{"compound": "Rh₂PtIn", "space_group": "P4/mmm, #123", "method": "r2SCAN", "incompressibility [GPa]": 216}
{"compound": "Ag₃TaSe₂S₂", "space_group": "Cmm2, #35", "method": "r²SCAN+rVV10", "incompressibility [GPa]": 25}
{"compound": "KNa2NiO2", "space_group": "P21/c", "method": "r2SCAN", "incompressibility [GPa]": 42}
{"compound": "Ca₂Ga₂Al", "space_group": "C2/m, #12", "method": "r2SCAN", "incompressibility [GPa]": 50}
{"compound": "Y₆Ir₂Te₃Se", "space_group": "C2/m, #12", "method": "r²SCAN+rVV10", "incompressibility [GPa]": 72}
{"compound": "Y₃GaN₂", "space_group": "P6₃/mmc, #194", "method": "r2SCAN", "incompressibility [GPa]": 113}
{"compound": "Cs2PtSe2", "space_group": "Immm", "method": "r²SCAN+rVV10", "incompressibility [GPa]": 33}
{"compound": "Cs₃KAg₂Sb₂", "space_group": "Pm, #6", "method": "r²SCAN+rVV10", "incompressibility [GPa]": 18}
{"compound": "Zr₅Si₃N", "space_group": "P6₃/mcm, #193", "method": "r2SCAN", "incompressibility [GPa]": 158}
{"compound": "ZrCo₃B", "space_group": "Pm3̄m, #221", "method": "r2SCAN", "incompressibility [GPa]": 192}
{"compound": "Ba₂CaS₃", "space_group": "P3̄m1, #164", "method": "r²SCAN+rVV10", "incompressibility [GPa]": 51}
{"compound": "Nb10Si3B3", "space_group": "Fmm2", "method": "r2SCAN", "incompressibility [GPa]": 222}